Computed values

Nb4CN3 in Cm, neutral Nb vacancy (next to 1 C and 5 N), 24-atom cell / PBE / N(E) within ~0.4 eV of E_F: 0.362 states/eV per atom
W2Ag(001) surface in Fmmm, slab thickness = 6.9 Å / r2SCAN / work function Φ: 5.68 eV
ordered Sn1.5Ge0.5C in P3m1 / r2SCAN / N(E) within ~0.4 eV of E_F: 0.152 states/eV per atom
BiSbTe3 in P2/m / PBE+D3 / CBM effective mass: 0.10 mₑ